crystal  symmetry  functional  result
HfGeSe3  Pnma  r2SCAN+rVV10  absolute value of eQV_zz/h at the germanium nucleus 23.0 MHz; Ge NQR frequency ν_NQR (highest line) 3.79 MHz
Li2LaLuPd2Sn2  P-4m2  HSE06  calculated minimum vertical gap between the valence and conduction bands 0.42 eV; calculated band gap in the presence of spin-orbit coupling 0.06 eV; calculated direct gap E_g,dir with spin-orbit coupling included 0.40 eV
LaCu2Sb2O4Te2  I4/mmm  r2SCAN+rVV10  elastic stiffness constant C11 136 GPa; elastic stiffness constant C12 57.6 GPa; elastic stiffness constant C13 31.7 GPa; elastic stiffness constant C33 81.2 GPa; elastic stiffness constant C44 24.5 GPa; elastic stiffness constant C66 56.7 GPa
NbWCr4  F-43m  r2SCAN  elastic stiffness constant C11 334 GPa; elastic stiffness constant C12 232 GPa; elastic stiffness constant C44 95.7 GPa
Cu2ZnO4  Fd-3m  r2SCAN  elastic stiffness constant C11 252 GPa; elastic stiffness constant C12 152 GPa; elastic stiffness constant C44 87.7 GPa
Ba2Zn3  Cmcm  r2SCAN  absorption cross section per unit volume of a small sphere in water from 400 to 700 nm 41 μm²/μm³; absorption cross section per unit volume of a small sphere in water from 700 to 1350 nm 5.2 μm²/μm³
Y3Ga2Si2  C2/m  r2SCAN  mean Bader basin volume V_Bader of Y 16.9 Å^3; mean Bader basin volume V_Bader of Ga 22.7 Å^3; mean Bader basin volume V_Bader of Si 27.6 Å^3
Gd3ZrO  Pm-3m  r2SCAN  elastic stiffness constant C11 95.4 GPa; elastic stiffness constant C12 48.8 GPa; elastic stiffness constant C44 52.9 GPa
Ba2B6O9(OH)4  P21  r2SCAN  b-axis hole mass m_h,b 16 m₀; hole effective mass at 9° from the c axis 21 m₀
TlLaS2  R-3m  r2SCAN+rVV10  in-plane (ab) hole effective mass 0.60 m₀; hole effective mass along c 0.30 m₀
Ba2PdZn3  Fmmm  r2SCAN  mean Bader charge on barium atoms 1.19 e; mean Bader charge on palladium atoms -1.08 e; mean Bader charge on zinc atoms -0.43 e
YIr2Al2  P4/nmm  r2SCAN  yttrium 4d density of states at the Fermi energy per eV per yttrium atom 0.51; iridium 5d density of states at the Fermi energy per eV per iridium atom 0.30; aluminum 3p density of states at the Fermi energy per eV per aluminum atom 0.33